Calculated properties

| compound | symmetry | method | calculated QP gap Eg (G₀W₀, no e–h interaction) [eV] |
|---|---|---|---|
| orthorhombic CaHfO3 | Pnma | G0W0 from r2SCAN, before the exciton | 6.88 |
| Y2MgZrO6 | P21/c | G0W0 from r2SCAN, before the exciton | 6.83 |
| hexagonal Li2O2 | P63/mmc | G0W0 from r2SCAN, before the exciton | 6.15 |
| CdMg2Te3 | Cc | G0W0 from r2SCAN, before the exciton | 3.21 |
| Mg2K2Si2O7 | P-31m | G0W0 from r2SCAN, before the exciton | 8.67 |
| Ruddlesden-Popper Sr2TiO4 | I4/mmm | G0W0 from r2SCAN, before the exciton | 4.01 |
| BeZn4S5 | I-4m2 | G0W0 from r2SCAN, before the exciton | 4.09 |
| Sr4BaO5 | R-3m | G0W0 from r2SCAN, before the exciton | 4.92 |
| La2MoO6 | P212121 | G0W0 from r2SCAN, before the exciton | 4.36 |
| WSrN3 | P21/c | G0W0 from r2SCAN, before the exciton | 2.42 |
| ZrGe2O6 | P42/mnm | G0W0 from r2SCAN, before the exciton | 5.02 |
| CdLuCsTe3 | Cmcm | G0W0 from r2SCAN, before the exciton | 2.81 |
| β-AlNaO2 | - | G0W0 from r2SCAN, before the exciton | 7.38 |
| PbB2Se4 | I422 | G0W0 from r2SCAN, before the exciton | 2.98 |
| CdBaS2 | Pnma | G0W0 from r2SCAN, before the exciton | 3.04 |
| RhLiO2 | Fd-3m | G0W0 from r2SCAN, before the exciton | 3.21 |
| Cs2Hg3I8 | Cm | G0W0 from r2SCAN, before the exciton | 3.47 |
| Sn2SrBa3O6 | P-3m1 | G0W0 from r2SCAN, before the exciton | 3.49 |
| AlSiCN | P3m1 | G0W0 from r2SCAN, before the exciton | 4.92 |
| Al3YO6 | C2/c | G0W0 from r2SCAN, before the exciton | 7.41 |
| CdBa2S3 | Pnma | G0W0 from r2SCAN, before the exciton | 3.69 |
| TaAlO4 | C2/m | G0W0 from r2SCAN, before the exciton | 6.74 |
| ilmenite-type MgSnO3 | R-3 | G0W0 from r2SCAN, before the exciton | 5.33 |
| BaAl2SiS6 | P1 | G0W0 from r2SCAN, before the exciton | 4.67 |